DFT results

Q: What does OFR2 give for neutral Y_V in scheelite-type yttrium orthovanadate (pure-element reservoirs, 24-atom supercell) (remark: doubtful: it includes the strain energy of another functional's geometry)?
A: The formation energy is 3.09 eV.

Task: estimate the mTASK result for PdSiSe3 in C2/m.
Answer: hole mass (harmonic mean over directions) 1.093 m_e and median energy of the optical transitions 5.281 eV

Task: estimate the DFT-PBEsol result for KAuH3 in I4/mmm, #139.
Answer: lattice constant a 5.634 Å and lattice constant c 8.383 Å

Q: What does DFT-HSE06 give for B_C (site 3 of 3) in Sn3Si4C3 in P1, #1 (substitution level 1/9)?
A: The density of states within about 0.4 eV of the Fermi level is 0.090 states/eV per atom.

Task: estimate the DFT-PBEsol result for a (101) surface slab of ZrRh5Al4 (film thickness ~9 Å, plane indexed on the ordered lattice, Mg replacing the outermost Al atoms).
Answer: work function 3.78 eV

Task: estimate the DFT-r2SCAN result for Ga_Cu (site 2 of 3) in η2-AlCu (with 20% gallium).
Answer: lattice constant a 11.96 Å, lattice constant b 4.061 Å, lattice constant c 7.174 Å, mean distance from the doped site to its 11 nearest neighbours 2.682 Å and change in volume per atom 5.508 %

Q: What does DFT-r2SCAN give for Ba8AuN2 in C2/m, #12 (remark: doubtful)?
A: The formation energy is -0.45 eV/atom.

Task: estimate the DFT-PBEsol result for a neutral Pt vacancy (5-fold site) in Sr2RuPt3Ge4 in P-4m2 (30-atom cell).
Answer: density of states within about 0.4 eV of the Fermi level 0.419 states/eV per atom

Task: estimate the BEEF-vdW result for a (001)-oriented surface of CoNi2Se4 in C2/m, #12 (10.6-Å-thick slab) (remark: doubtful: it includes the strain energy of another functional's geometry).
Answer: surface energy 0.90 J/m2

Q: What does DFT-r2SCAN give for a (100)-oriented surface of Ta2MoSi2 in P4/mbm, #127 (6.5-Å-thick slab)?
A: The surface energy is 2.52 J/m2.

Q: What does DFT-PBEsol give for Li_Pt (site 2 of 2) in D024 TiPt3 in P63/mmc, #194 (substitution level 1/24)?
A: The substitution energy is 0.29 eV.

Task: estimate the DFT (LDA) result for Cu2Zn3 in Fdd2, #43.
Answer: density of states within about 0.4 eV of the Fermi level 0.208 states/eV per atom

Q: What does PBEsol+DMFT give for Fe_Al (4-fold site) in θ-aluminum oxide in C2/m, #12 (substitution level 1/16)?
A: The largest lasting moment of a d shell in the paramagnet is 4.673 μB and the largest instantaneous moment of a d shell is 4.703 μB.

Task: estimate the DFT-r2SCAN result for S_Ge (site 1 of 2) in 4H-germanium (substitution level 1/32).
Answer: lattice constant a 4.038 Å, lattice constant c 13.05 Å, mean distance from the doped site to its 4 nearest neighbours 2.552 Å and change in volume per atom 1.056 %

Q: What does DFT-HSE06 give for Ba2Nb5O9 in P4/mmm?
A: The density of states within about 0.4 eV of the Fermi level is 0.118 states/eV per atom.

Q: What does DD-PBE0 give for Rb2VF4 in I4/mmm?
A: The calculated widest gap near the Fermi level is 5.752 eV, the calculated gap between filled and empty levels is 5.752 eV and the largest spin moment on one atom is 2.459 μB.

Task: estimate the DFT-PBEsol result for Hg substituting for In in rock-salt InAs in Fm-3m (1 in 16).
Answer: density of states within about 0.4 eV of the Fermi level 0.532 states/eV per atom

Task: estimate the GAM result for Ba2SrCaS4 in Cmmm, #65.
Answer: bulk modulus 44 GPa

Q: What does DFT-r2SCAN give for ZrPdCuIn in F-43m, #216?
A: The lattice constant a is 6.497 Å, the density is 9.106 g/cm³, the mean distance to the nearest neighbour is 2.813 Å and the mean distance from Zr to its 8 nearest neighbours is 2.813 Å.

Q: What does MACE-MPA-0 (machine-learned potential) give for RbAgC2 in P4/mmm?
A: The bulk modulus is 34 GPa.

Q: What does r2SCANh give for neutral Al_In (next to 4 Sb) in In3Al3P2Sb4 in P1, #1 (24 atoms/cell)?
A: The calculated widest gap near the Fermi level is 0.962 eV and the calculated gap between filled and empty levels is 0.962 eV.

Q: What does PET-MAD-S 1.6 (machine-learned potential) give for a (101)-oriented surface of PdAgSn4 in P4/mmm, #123 (15.1-Å-thick slab)?
A: The surface energy is 0.52 J/m2.

Q: What does DFT (LDA) give for a (110)-oriented surface of HgSb2 in I41/amd, #141 (4.1-Å-thick slab) (remark: doubtful: it includes the strain energy of another functional's geometry)?
A: The surface energy is 0.35 J/m2.

Q: What does DFT-r2SCAN give for Sc_Y in YAG (yttrium aluminum garnet) (substitution level 1/12)?
A: The substitution energy is 0.71 eV.